Q: What does HSE06 give for B on Si's site next to a vacancy of Si in diamond cubic Si [Fd-3m] (charge 0, spin 1/2, about Cs symmetry, nucleus: Si with 4 Si at 2.36 Å, 5.9 Å from the atom with the most spin, mean of 2 alike)?
A: The net spin within the atom's Voronoi cell is 0.016 electrons, the net s-electron spin within the atom's projector augmented-wave sphere is 0.001 electrons and the p-projected spin magnetization within the atom's PAW sphere is 0.006 electrons.